Formula & System & Method & Remark & IIR per cell (E ⊥ surface) [km/mol] \\
\hline
dried a-SiO2 surface (strained, exposed Si, 1.4 free OH nm⁻²) & band of the rock of CH3 bonded to Si (the highest in wavenumber of 3 such; 3 modes per cell) at the reacting site after the step O-H* + SiMe3(NMe2) → O-SiMe3* + HNMe2, simulation cell of 1.5 nm² & rev-vdW-DF2 & not checked against measurements; one small patch, and a learned potential made the glass; the product may have lower forms & 69 \\
(2×1) reconstruction of clean Si(001) & band of the Ge-P stretch of PH2 bonded to Ge (one mode per cell) at the reacting site after the step PH3(g) → PH2* + H* (at the two atoms of one dimer (bare Ge and bare Ge)), simulation cell of 2.4 nm² & DFT-PBEsol & not checked against measurements; the product may have lower forms & 0.9 \\